Crystal  Space group  Functional  Density [g/cm^3]  E_hull (compound itself excluded from the hull) [meV per atom]  Cohesion energy [eV per atom]  Fermi-level density of states [per eV per atom]
Mg₃Ni₄ScTi₈O₂₄  R-3  r²SCAN  4.54  24  6.23  0.29